compound; symmetry; case; method; near-Fermi-level density of states (DOS, window half-width ≈ 0.2 eV) [states/eV per atom]
GaGe4Ni2Sc4(110) surface; C2/m; 11.4 Å film; HSE12s; 0.400